First-principles data

We ran a hydrogen-like model (on r2SCAN+rVV10's band mass) on a H interstitial in Y2O2Te (yttrium oxytelluride) (P-3m1) (remark: a hydrogen-like estimate) and found that its defect's acceptor level, above the valence-band top is 0.04 eV and its defect's deepest level, from the nearer band edge is 0.04 eV.
When bismuth selenide (Bi5Se8) (R-3m) is calculated with r2SCAN+rVV10 (remark: the magnetic order is undecided), the net moment is 0.0 μB/atom.
When MgHgTe2 (R3m) is calculated with r2SCAN+rVV10, the net moment is 0.0 μB/atom.
When the (1 1 0) surface of titanium carbide (TiC53) (F-43m) is calculated with r2SCAN, the surface energy is 3.5 J/m2.